DFT results

r²SCAN gives interstitial Mg in diamond-cubic Ge (space group Fd-3m) (charge +2) a shortest Mg–Ge distance around Mg (×4) of 2.60 Å, a radial force constant kr between Mg and each of its 4 nearest Ge neighbours of 4.1 eV/Å², an interatomic distance r between Mg and its 5th–10th closest Ge atoms of 2.90 Å and a Mg–Ge stretching force constant for the 5th to 10th nearest Ge atoms of 1.6 eV/Å².